Computed values

Crystal	Symmetry	System	Functional	Remark	Trapping energy [eV]
BiTeI	P2₁/m, No. 11	self-trapped electron polaron	r²SCAN+rVV10	no self-trapped carrier was found	0.00